First-principles data

Compound & Symmetry & Case & Method & Migration barrier for Ag by vacancies in all three directions, by HSE06 [eV] \\
\hline
AgAsS & Pnma & ion: Ag, by: vacancy, directions: 3 & HSE06 (on a learned potential's structures, which DFT didn't relax again where its forces were small, with any size correction from that potential's own relaxations, and in HSE06's lattice) & 0.834 \\